Calculated properties

* V2MgSe4 (space group Pmc21, no. 26): r2SCAN+rVV10 maximum local moment m_max 1.94 μ_B, saturation magnetisation μ_0M_s 0.33 T, energy of the lowest non-ferromagnetic order relative to the ferromagnetic state 9 meV per magnetic atom
* TiFeO3F (space group Pc, no. 7): r2SCAN+U maximum local moment m_max 3.93 μ_B, saturation magnetisation μ_0M_s 0.00 T, energy of the lowest non-ferromagnetic order relative to the ferromagnetic state -36 meV per magnetic atom